When CsRbK₂Au₂Sb₂ (Pm, #6) is calculated with DFT-LDA (remark: doubtful: it includes the strain energy of another functional's geometry), the excess enthalpy over a mechanical mixture of Ama2 RbKAuSb and Ama2 CsKAuSb is 0.760 meV atom⁻¹.